LaYCu4Si4 (space group Cmmm) | DFT-r2SCAN | volume: 16.3 Å³/atom
YCo2As2 (space group I4/mmm) | DFT-HSE06 | density of states within about 0.2 eV of the Fermi level: 0.252 states/eV per atom | spin polarisation near the Fermi level: -6.05 % | largest spin moment on one atom: 1.148 μB